Calculated properties

Task: estimate the DFT (r2SCAN) result for an O atom (neighbours Ga at 1.83 Å (which has 4 O), Zn at 2.01 Å (4 O), Zn at 2.05 Å (5 O), Zn at 2.30 Å (5 O)) in a-InGaZnO4 model prepared by cooling at 3 K/ps (melt-quench model no. 8, without defects) (remark: not checked against measurements; a learned potential made the glass).
Answer: initial-state contribution to the O 1s binding energy shift from the average over O atoms in the defect-free film -0.27 eV

Q: What does DFT (r2SCAN) give for Y_Ir at the (111) intrinsic stacking fault in Ir in Fm-3m (remark: this method missed its lab check)?
A: The change in fault energy per 1% of sites, estimated for a dilute random solid solution is -33.3 mJ/m².

Q: What does r2SCAN+rVV10 give for an N atom (in C6H18N3O3Sn; bonded to 2 C and Sn; accepting an H bond from O; one of 3 alike) of the adsorbed product of the step O-Sn(NMe2)3* + O3 → O-Sn(NMe2)2(NMeCH2-OOOH)* (earlier: Sn(NMe2)4 binds at O-H and loses NMe2 as HNMe2) on (101)-oriented α-cristobalite SiO2 with a single-silanol surface concentration of 4.9 × 10¹⁴ cm⁻² (areal coverage of 0.61 per square nanometer) (remark: the product may have lower forms)?
A: The shortest N–C bond is 1.46 Å, the maximum N–C bond length is 1.47 Å, the bond length d(N-Sn) is 2.05 Å, the H···A distance as acceptor A in O–H···A is 1.66 Å and the height along the surface normal, measured from the adsorbate-free slab's topmost heavy atom is 1.9 Å.

Q: What does r2SCAN+rVV10 give for a free-standing HfO2 slab (parent phase: polar orthorhombic Pca21, orientation: (110), cation layers: 8) ([001] polar axis, added O coverage of 3 per 36 Å² on each face, bound as peroxide) (remark: the same calculation in HSE06 missed its lab check; the k-mesh can miss a band edge)?
A: The ionisation energy from the bulk band edge (face with the higher vacuum level) is 8.71 eV and the bulk-referenced IP of the surface with the lower vacuum energy is 8.26 eV.

Task: estimate the transition-state theory on r2SCAN+rVV10 result for tetrakis(dimethylamido)molybdenum adsorbed on a full inhibitor layer of aniline (bound by aniline → C6H6N* + ½ H2; 2.0 per nm²) on clean tungsten (110) surface (1.48 nm² periodic slab model) (remark: not checked against measurements; with estimated vibrations).
Answer: activation energy of non-dissociative desorption at 250 °C (Arrhenius) 0.84 eV, log10 of the attempt frequency for molecular desorption in s⁻¹ at 250 °C 18.6, log10(k_des/s⁻¹) for molecular desorption at 150 °C 8.6, log10(k_des/s⁻¹) for molecular desorption at 250 °C 10.5 and log10(k_des/s⁻¹) for molecular desorption at 350 °C 11.8

Task: estimate the RPBE//r2SCAN+rVV10 result for the reaction Si(nPr)(OMe)3 → C6H15O3Si* + H* (by C-H scission; Si(nPr)(OMe)3 = trimethoxy(propyl)silane) on clean ruthenium (0001) surface (1.01 nm² periodic slab model) (remark: r2SCAN+rVV10 missed its lab check on barriers).
Answer: activation energy Ea referenced to the adsorbed state 0.83 eV and transition-state energy referenced to the reactants at infinite separation 1.44 eV

Q: What does optB88-vdW//rev-vdW-DF2 give for the reaction SiH3I* → SiH2I* + H* on Ni/Si-terminated NiSi(111) (remark: not checked against measurements)?
A: The reaction energy E_rxn, non-interacting separate adsorbates is -1.25 eV.

Task: estimate the r2SCAN with half a core hole result for an O atom (of a hydroxyl; neighbours Ga at 1.97 Å (which has 5 O), Zn at 2.10 Å (4 O), Zn at 2.21 Å (4 O); H at 0.971 Å; 0.97 Å from the defect) at interstitial H (charge +1; as a hydroxyl; nearest metals Ga at 2.3 Å, Zn at 2.4 Å, Zn at 2.5 Å, Zn at 2.6 Å and In at 3.1 Å) in non-crystalline In–Ga–Zn oxide with [In]:[Ga]:[Zn] = 1:1:2 (spectrum broadened by 1 eV, photon energies calibrated using the experimental ZnO peak) (remark: such values missed their lab check; a learned potential made the glass).
Answer: O K-edge onset energy (σ = 0.25 Mb) 534.05 eV, intensity-weighted mean energy of the O K-edge absorption (528–548 eV) 539.90 eV, energy of the 1st of 3 peaks in the oxygen K-edge X-ray absorption spectrum 535.8 eV, O K-edge absorption peak energy (2nd of 3 peaks) 539.2 eV and energy of the 3rd of 3 absorption maxima at the oxygen K edge 542.4 eV

Task: estimate the DFT-PBEsol result for Ni lattice-matched in-plane to an Ir(111) substrate (remark: the same calculation in r2SCAN+rVV10 missed its lab check on wetting).
Answer: ΔEf (ML 1) per atom vs. unstrained bulk metal, negative for wetting 0.07 eV, formation energy per atom of monolayer 2 relative to the unstrained bulk metal 0.17 eV, formation energy per atom of monolayer 3 relative to the unstrained bulk metal 0.25 eV, change in surface energy on adding the first monolayer, relative to the bulk metal 0.17 J/m2, mean adatom binding energy in the first ML, gas-phase atom reference (positive = bound) 5.39 eV and energy per atom to bury the first monolayer beneath the top substrate layer -0.02 eV

Task: estimate the r2SCAN ΔSCF on r2SCAN+rVV10 geometries result for a surface Co atom (bonded to 9 Co, and to Cl of the adsorbate; 0.1 Å above the adsorbate-free surface's top heavy atom; one of 6 alike) beside reacted Cl2 (split into 2 × Cl (on Co)) on bare Co(0001) (coverage 1.19 per nm²) (remark: its calibration, in a metal, may not carry over; other products may be lower; about the mean of a spin-split line).
Answer: Co 2p3/2 core-level binding energy (CLBE, Fermi-level reference, aligned to one measured peak) 778.23 eV

Task: estimate the transition-state theory on optB88-vdW//r2SCAN+rVV10 result for the reaction Mo(PhEt)2 → C16H19Mo* + H* (by C-H scission; Mo(PhEt)2 = bis(ethylbenzene)molybdenum) at a full inhibitor layer of butanethiol (bound by BuSH → C4H9S* + ½ H2; 5.9 per nm²), less one molecule per cell, on clean molybdenum (110) surface (1.54 nm² slab cell, gas phase at 10 Pa) (remark: not checked against measurements; a structure isn't fully relaxed; an unconfirmed saddle; with estimated vibrations).
Answer: base-10 logarithm of the reactive sticking coefficient, 250 °C -14.2

Q: What does r2SCAN ΔSCF on r2SCAN+rVV10 geometries give for a surface In atom (bonded to 5 O; 1.3 Å below the surface's top heavy atom; one of 3 alike) of hydroxylated bixbyite In2O3(111) surface with 3.4 bridging OH groups per nm² (remark: its calibration, in a metal, may not carry over)?
A: The In 3d5/2 BE (vs. E_vac, one-point calibration to experiment) is 448.44 eV.